Simulation summary

the transition state of the gas-phase protolysis PtF6 + CH3CH2OH → Pt(CH3CH2O)F5 + HF, triplet path, step 2 of 2 / ωB97X-D3(BJ) / d(Pt–F) for the bond broken by the reaction 2.37 Å / Pt-F MBO (bond broken on reaction) 0.22 / d(H–O) for the bond broken by the reaction 3.35 Å / H-O MBO (bond broken on reaction) 0.00 / Pt–O distance (bond formed in the reaction) 2.78 Å / Mayer bond order of the Pt–O bond formed in the reaction 0.12
the product complex of the gas-phase abstraction PtF6 + SiCl3 → PtF5 + SiCl3F, doublet / ωB97X-D3(BJ) / d(Pt–F) for the bond broken by the reaction 3.89 Å / Pt-F MBO (bond broken on reaction) 0.00 / Si–F distance (bond formed in the reaction) 1.56 Å / Mayer bond order of the Si–F bond formed in the reaction 1.25